Simulation summary

## Ni3VTe4 in P-43m
r²SCAN results
E_f: -0.26 eV/atom